Calculated properties

The (100) face of CdGaSbTe (space group Pmn2₁) was studied in r²SCAN+rVV10, where its surface formation energy equals 0.50 J m-2.